Computed values

We ran optB88-vdW//r2SCAN+rVV10 on HfCl4 adsorbed on a full inhibitor layer of isopropanol (bound by iPrOH → C3H7O* + ½ H2; 4.0 per nm²) on bare W(110) (1.48 nm² cell) (remark: not checked against measurements; it binds more strongly between the inhibitors) and found that its molecular ΔE_ads (negative for binding) is -0.49 eV. We ran LDA on a bilayer of α-In2Se3 (fourfold side down) on α-In2Se3 (fourfold side up) in AcBbA AbBcA stacking (-2% equibiaxial strain, bottom-up stacking notation, uppercase anions) (remark: not checked against measurements; a layer's own planes slip at some shifts, so it may keep its form only by symmetry) and found that its E − E(AcBbA BcCaB) is 75.30 meV per unit cell and its interlayer distance between facing atomic planes is 3.732 Å.